amorphous TiSi2O6, reaction Ti-O + NH3 → Ti-NH2 + H-O of one molecule with one Ti-O bond, at one 2.18 Å bond picked for a low product, with the attacked Ti bonded to 6 O, and the leaving O to 3 Ti at angles of 92° and 98° to the bond, with the molecule beside it, before it reacts by r2SCAN+rVV10 (remark: a learned potential made the glass; other bonds change too) -> d(Ti–O) between the attacked and leaving atoms 3.30 Å, Ti(attacked)–N(molecule) distance 3.38 Å, d(N_molecule–H_transferred) 1.02 Å, distance between the leaving-group oxygen and the transferring hydrogen 2.86 Å